Computed values

Crystal	Space group	Case	Functional	Remark	Result
monoclinic Ge4SSe3	No. 4	I substitutional on Se (ISe) (site 1 of 3), 1-in-12 replacement	PET-MAD-S 1.6 (machine-learned potential)	doubtful: it includes the strain energy of another functional's geometry	substitution energy 0.64 eV
TiAu2Zn2	Cmcm	-	PBEsol	-	density of states within about 0.2 eV of the Fermi level 0.399 states/eV per atom; shear modulus (Hill average) 37.11 GPa; Young's modulus (Hill average) 102.5 GPa; Poisson's ratio (Hill average) 0.381; longitudinal speed of sound in a polycrystal 3.965 km/s; transverse speed of sound in a polycrystal 1.741 km/s